RbAsH4 (C2) by DSH => computed minimum direct band gap 4.681 eV
trigonal cesium potassium rhodium fluoride CsKRhF6 (P3m1, trigonal), shear strain of +1.5% between the [0001] and [1-100] directions by r²SCAN => magnetic moment 0.11 μB per atom
monoclinic Sr2CdGeN (P2_1/m, monoclinic), (001) biaxial strain, ε = -2% by PET-MAD-S 1.6 (machine-learned potential) => energy difference ΔE with respect to the unstrained lattice 6.131 meV atom⁻¹, mean in-plane stress (negative in compression) -2.056 GPa
AuCu7 (Fm-3m) by HSE06 (remark: doubtful: it includes the strain energy of another functional's geometry) => E_f -0.01 eV atom⁻¹
MnO (Cm), at 4 GPa by PBEsol => maximum atom-resolved spin moment 3.960 μB [experimental value: MnO (Fm-3m) at ambient pressure: ordered moment = 4.58 μB (for Mn)]
orthorhombic intermetallic FeCoPtNi5 (Pmm2, orthorhombic) by AM05 => magnetic moment 1.00 μB per atom
rhombohedral nickel zirconium oxide NiZrO3 (R-3, rhombohedral) by WC => maximum atom-resolved spin moment 1.554 μB
monoclinic InGaAl2N3P (Cm, monoclinic) by HSE06 => computed energy gap 0.62 eV
tetragonal La2CoIr3B4C2 (P4_2/nnm, tetragonal) by r²SCAN => mean atomic volume 12.8 Å³ per atom
monoclinic intermetallic CrPd2 (P2_1/m, monoclinic), (001) biaxial strain, ε = +2.4% by PBEsol => a 3.850 Å, b lattice parameter 4.000 Å, lattice constant c 5.893 Å, crystal density 10.24 g/cc, mean nearest-neighbor separation 2.638 Å, d_min(Pd–first shell) 2.634 Å
Ta4Co7Ag (R-3m), -3% uniaxial strain along [1-100] by r²SCAN => mean atomic volume 13.3 Å³ per atom
YGeTaO6 (P-31m) by rSCAN (remark: doubtful: it includes the strain energy of another functional's geometry) => E_f -2.92 eV atom⁻¹
monoclinic C2P4O4Se3 (C2/c, monoclinic) by r2SCANh => computed minimum direct band gap 1.400 eV
hexagonal strontium lithium phosphide SrLiP (P6_3/mmc, hexagonal) by PBEsol => mean atomic volume 21.6 Å³ per atom
tetragonal intermetallic Rh5Fe (P4/mmm, tetragonal) by r2SCAN+SOC (remark: not the ground state) => magnetic moment 0.54 μB per atom
C4S6 (P21/c), -3% biaxial strain in the (010) plane, other dimensions held by HSE06+D3 => computed energy gap 2.45 eV